Simulation summary

harmonic transition-state theory on RPBE//rev-vdW-DF2 predicts that the reaction SiH2(CH3)2* → SiH(CH3)2* + H* on Ir(111) (remark: it probably has a faster way to split; no saddle, as the path falls straight to the products; a reactant or product has no intact minimum) has a log10 of the backward rate constant in s⁻¹ (300 °C, per site at unit coverages) of 3.6.
r²SCAN+rVV10//rev-vdW-DF2 gives cleavage of fluorine from surface-bound SiCl3F, with SiCl3 and F both staying adsorbed, on CoSi2(111) terminated by silicon (remark: the same calculation in rev-vdW-DF2 missed its lab check) an activation barrier from the adsorbed reactant of 1.35 eV and an energy of the transition state relative to the gas-phase reactant of 0.94 eV.